EuYbHg2Bi4 (I4mm) / r2SCAN+rVV10 / average partial charge on europium by Bader partitioning: 1.29 e / average partial charge on ytterbium by Bader partitioning: 1.38 e / average partial charge on mercury by Bader partitioning: -0.49 e / average partial charge on bismuth by Bader partitioning: -0.42 e